{"formula": "RhSrKH6", "sg": "F-43m, No. 216", "case": "+3% biaxial strain in (110), no Poisson relaxation", "xc": "DFT (r2SCAN)", "mean distance to the closest neighbouring atom [Å]": 1.907, "min. K–1NN distance [Å]": 2.757, "longest center-to-vertex distance in the K coordination polyhedron [Å]": 2.831}
{"formula": "AgMgSe2O6", "sg": "C2/m, No. 12", "case": "ε = +2.4% along [100], all other strain components zero", "xc": "DFT (r2SCAN)", "mean distance to the closest neighbouring atom [Å]": 1.770, "min. Mg–1NN distance [Å]": 2.029, "longest center-to-vertex distance in the Mg coordination polyhedron [Å]": 2.155}
{"formula": "PbOsNbLi", "sg": "F-43m, No. 216", "case": "fixed LiNbOsSn cell", "xc": "DFT (r2SCAN)", "mean distance to the closest neighbouring atom [Å]": 2.741, "average of the 8 shortest interatomic distances from the Pb site [Å]": 2.741}
{"formula": "nickel monosilicide (NiSi)", "sg": "Imma, No. 74", "case": "fixed NiAl cell", "xc": "DFT (PBEsol)", "mean distance to the closest neighbouring atom [Å]": 2.451, "average of the 12 shortest interatomic distances from the Si site [Å]": 2.568}
{"formula": "SnAgNiPd", "sg": "I-4m2, No. 119", "case": "fixed PdNiCuSn cell", "xc": "DFT (PBEsol)", "mean distance to the closest neighbouring atom [Å]": 2.681, "average of the 12 shortest interatomic distances from the Ag site [Å]": 2.705}
{"formula": "Cu3Sn", "sg": "P63/mmc", "case": "+2.25% shear strain between [1-100] and [11-20]", "xc": "DFT (r2SCAN)", "mean distance to the closest neighbouring atom [Å]": 2.605, "min. Sn–1NN distance [Å]": 2.716, "longest center-to-vertex distance in the Sn coordination polyhedron [Å]": 2.797}
{"formula": "rock-salt aluminum nitride", "case": "ε = +1.6% along [111], all other strain components zero", "xc": "DFT (r2SCAN)", "mean distance to the closest neighbouring atom [Å]": 2.028, "min. Al–1NN distance [Å]": 2.028, "longest center-to-vertex distance in the Al coordination polyhedron [Å]": 2.028}
{"formula": "BiBaK", "sg": "F-43m, No. 216", "case": "fixed KBaSb cell", "xc": "DFT (r2SCAN)", "mean distance to the closest neighbouring atom [Å]": 3.572, "average of the 8 shortest interatomic distances from the Bi site [Å]": 3.572}
{"formula": "rock-salt vanadium carbide", "case": "shear strain of +3.38% between the [110] and [001] directions", "xc": "DFT (PBEsol)", "mean distance to the closest neighbouring atom [Å]": 2.058, "min. V–1NN distance [Å]": 2.058, "longest center-to-vertex distance in the V coordination polyhedron [Å]": 2.058}
{"formula": "CuGeAsS", "sg": "R3m", "case": "on the lattice of CuGeAsSe", "xc": "DFT (r2SCAN)", "mean distance to the closest neighbouring atom [Å]": 2.338, "average of the 4 shortest interatomic distances from the S site [Å]": 2.337}
{"formula": "titanium phosphide (TiP)", "sg": "Fm-3m, No. 225", "case": "fixed AlP cell", "xc": "DFT (r2SCAN)", "mean distance to the closest neighbouring atom [Å]": 2.524, "average of the 6 shortest interatomic distances from the Ti site [Å]": 2.524}
{"formula": "V2LuLaO8", "sg": "I-4m2, No. 119", "case": "+1% biaxial strain in (001), no Poisson relaxation", "xc": "DFT (r2SCAN)", "mean distance to the closest neighbouring atom [Å]": 1.827, "min. La–1NN distance [Å]": 2.426, "longest center-to-vertex distance in the La coordination polyhedron [Å]": 2.539}
{"formula": "Zn2Pb3Se5", "sg": "R3m, No. 160", "case": "+2% biaxial strain in (0001), no Poisson relaxation", "xc": "r2SCAN+rVV10", "mean distance to the closest neighbouring atom [Å]": 2.652, "min. Pb–1NN distance [Å]": 2.878, "longest center-to-vertex distance in the Pb coordination polyhedron [Å]": 2.906}
{"formula": "zinc-blende GaN", "sg": "F-43m", "case": "+1.5% shear strain between [110] and [001]", "xc": "DFT (r2SCAN)", "mean distance to the closest neighbouring atom [Å]": 1.942, "min. Ga–1NN distance [Å]": 1.942, "longest center-to-vertex distance in the Ga coordination polyhedron [Å]": 1.954}
{"formula": "Zn2Mg2SeTe3", "sg": "P-4m2, No. 115", "case": "fixed Cd2Zn2SeTe3 cell", "xc": "hybrid DFT (HSE06)", "mean distance to the closest neighbouring atom [Å]": 2.679, "average of the 4 shortest interatomic distances from the Mg site [Å]": 2.792}
{"formula": "ZnCdMg2O4", "sg": "R3m, No. 160", "case": "ε = +3% along [0001], all other strain components zero", "xc": "DFT (PBEsol)", "mean distance to the closest neighbouring atom [Å]": 2.170, "min. O–1NN distance [Å]": 2.130, "longest center-to-vertex distance in the O coordination polyhedron [Å]": 2.354}
{"formula": "CdMg4O5", "sg": "C2/m, No. 12", "case": "fixed Mg4ZnO5 cell", "xc": "DFT (r2SCAN)", "mean distance to the closest neighbouring atom [Å]": 2.036, "average of the 6 shortest interatomic distances from the Cd site [Å]": 2.232}
{"formula": "ZnMgTe2", "sg": "Pmc2_1, No. 26", "case": "+2.4% biaxial strain in (100), no Poisson relaxation", "xc": "DFT (r2SCAN)", "mean distance to the closest neighbouring atom [Å]": 2.728, "min. Mg–1NN distance [Å]": 2.817, "longest center-to-vertex distance in the Mg coordination polyhedron [Å]": 2.860}
{"formula": "HP1-SiS2", "sg": "P21/c", "case": "+2.4% uniaxial strain along [010], other dimensions held", "xc": "HSE06+D3", "mean distance to the closest neighbouring atom [Å]": 2.124, "min. Si–1NN distance [Å]": 2.122, "longest center-to-vertex distance in the Si coordination polyhedron [Å]": 2.134}
{"formula": "Ga3AlP4", "sg": "P3m1, No. 156", "case": "shear strain of +5.4% between the [0001] and [1-100] directions", "xc": "hybrid DFT (HSE06)", "mean distance to the closest neighbouring atom [Å]": 2.355, "min. Ga–1NN distance [Å]": 2.352, "longest center-to-vertex distance in the Ga coordination polyhedron [Å]": 2.382}
{"formula": "CuAlSe2", "sg": "P42/m", "case": "+2.25% biaxial strain in the (001) plane, other dimensions held", "xc": "hybrid DFT (HSE06)", "mean distance to the closest neighbouring atom [Å]": 2.324, "min. Se–1NN distance [Å]": 2.294, "longest center-to-vertex distance in the Se coordination polyhedron [Å]": 2.416}
{"formula": "ZnAu2AlBa", "sg": "I-4m2, No. 119", "case": "fixed BaMgAu2Zn cell", "xc": "DFT (r2SCAN)", "mean distance to the closest neighbouring atom [Å]": 2.791, "average of the 4 shortest interatomic distances from the Al site [Å]": 2.606}
{"formula": "CrCe3N", "sg": "Pm-3m, No. 221", "case": "fixed Ce3AlN cell", "xc": "DFT (PBEsol)", "mean distance to the closest neighbouring atom [Å]": 2.593, "average of the 12 shortest interatomic distances from the Cr site [Å]": 3.386}
{"formula": "cadmium selenide (CdSe)", "sg": "P3_221, No. 154", "case": "fixed HgSe cell", "xc": "r2SCAN+D3(BJ)", "mean distance to the closest neighbouring atom [Å]": 2.697, "average of the 2 shortest interatomic distances from the Cd site [Å]": 2.697}
{"formula": "Cd2La2CuAgP4", "sg": "Cm", "case": "on the lattice of Mg2La2CuAgP4", "xc": "DFT (r2SCAN)", "mean distance to the closest neighbouring atom [Å]": 2.601, "average of the 4 shortest interatomic distances from the Cd site [Å]": 2.605}
{"formula": "Hf4ON", "sg": "Cmmm, No. 65", "case": "fixed Hf4CN cell", "xc": "DFT (r2SCAN)", "mean distance to the closest neighbouring atom [Å]": 2.210, "average of the 6 shortest interatomic distances from the O site [Å]": 2.286}
{"formula": "LaZnInGa2", "sg": "Imm2", "case": "on the lattice of LaAuInGa2", "xc": "DFT (r2SCAN)", "mean distance to the closest neighbouring atom [Å]": 2.726, "average of the 5 shortest interatomic distances from the Zn site [Å]": 2.635}
{"formula": "VGe", "sg": "P2_13, No. 198", "case": "fixed TaGe cell", "xc": "DFT (r2SCAN)", "mean distance to the closest neighbouring atom [Å]": 2.551, "average of the 13 shortest interatomic distances from the V site [Å]": 2.923}
{"formula": "NiMn2Cr", "sg": "P4/mmm, No. 123", "case": "ε = +1.5% along [100], all other strain components zero", "xc": "DFT (r2SCAN)", "remark": "doubtful", "mean distance to the closest neighbouring atom [Å]": 2.570, "min. Ni–1NN distance [Å]": 2.554, "longest center-to-vertex distance in the Ni coordination polyhedron [Å]": 3.045}
{"formula": "PbGe2SSeTe", "sg": "I4mm, No. 107", "case": "fixed Sn2PbSSeTe cell", "xc": "DFT (r2SCAN)", "mean distance to the closest neighbouring atom [Å]": 2.654, "average of the 6 shortest interatomic distances from the Ge site [Å]": 3.091}
{"formula": "Cu2GeSSe2", "sg": "Cmc2_1, No. 36", "case": "+2.4% biaxial strain in (010), no Poisson relaxation", "xc": "DFT (r2SCAN)", "mean distance to the closest neighbouring atom [Å]": 2.331, "min. Se–1NN distance [Å]": 2.377, "longest center-to-vertex distance in the Se coordination polyhedron [Å]": 2.479}
{"formula": "NaCsSe", "sg": "P-6m2, No. 187", "case": "fixed CsNaS cell", "xc": "DFT (r2SCAN)", "mean distance to the closest neighbouring atom [Å]": 3.045, "average of the 3 shortest interatomic distances from the Se site [Å]": 2.707}